[PET-OMat-S (machine-learned potential)] YNi4Sb2(100) surface (P42/mnm, #136), film 3.7 angstroms in thickness: surface energy γ = 1.26 J m⁻²
[HSE06 hybrid DFT] LiC2HO2(010) surface (P-1, #2), film 14.1 angstroms in thickness: surface energy γ = 0.28 J m⁻²
[r2SCAN meta-GGA] Y4Pd2Ag(10-11) surface (R-3m, #166), film 8.4 angstroms in thickness: surface energy γ = 0.95 J m⁻²
[r2SCAN+D4] CsTlF2(001) surface (C2/m, #12), film 10.8 angstroms in thickness (remark: doubtful: it includes the strain energy of another functional's geometry): surface energy γ = 0.39 J m⁻²
[r2SCAN+D3(BJ)-ATM] YScO3 (R-3), (10-11) surface, 18.2 Å film: surface energy γ = 1.98 J m⁻²
[SevenNet-l3i5 (machine-learned potential)] MoMnIrSi(110) surface (F-43m, #216), film 4.2 angstroms in thickness: surface energy γ = 1.88 J m⁻²
[r2SCAN meta-GGA] CoCu3 (P-6m2), (11-20) surface, 7.5 Å film: surface energy γ = 1.95 J m⁻²
[DFT-LDA] Po (R-3m), (0001) surface, 12.6 Å film (remark: doubtful): surface energy γ = 0.68 J m⁻²
[DFT (PBEsol)] NbSiC2(100) surface (Pmn21, #31), film 7.9 angstroms in thickness: surface energy γ = 2.05 J m⁻²
[r2SCAN+SOC] TiMo3(010) surface (Cmmm, #65), film 4.5 angstroms in thickness: surface energy γ = 2.74 J m⁻²
[vdW-DF3-opt2] TiNbSb(100) surface (I4mm, #107), film 5.3 angstroms in thickness (remark: doubtful: it includes the strain energy of another functional's geometry): surface energy γ = 1.93 J m⁻²
[HSE06 hybrid DFT] Ti2Al(10-10) surface (P63/mmc, #194), film 7.8 angstroms in thickness (remark: doubtful: it includes the strain energy of another functional's geometry): surface energy γ = 2.46 J m⁻²
[HSE12s] Zr4CoAg (P4/mmm), (110) surface, 6.8 Å film (remark: doubtful: it includes the strain energy of another functional's geometry): surface energy γ = 1.88 J m⁻²
[PET-OMat-S (machine-learned potential)] Mg4SnSb(101) surface (P4/mmm, #123), film 7.8 angstroms in thickness: surface energy γ = 0.38 J m⁻²
[HSE06 hybrid DFT] MnFe2CoNi2(110) surface (P4mm, #99), film 3.5 angstroms in thickness (remark: doubtful: it includes the strain energy of another functional's geometry): surface energy γ = 1.37 J m⁻²
[MACE-MPA-0 (machine-learned potential)] Y2Sc3GaN6 (C2/m), (100) surface, 6.9 Å film: surface energy γ = 0.82 J m⁻²